When tetragonal Li$_{2}$Ca$_{4}$Si$_{2}$O$_{9}$ in I$\bar{4}$2m, #121 is calculated with r2SCAN, the calculated E$_{g}$^dir is 4.55 eV.

We ran r2SCAN on tetragonal CsTlBr$_{2}$F$_{2}$ in P4/mmm, #123 and found that its calculated E$_{g}$^dir is 1.91 eV.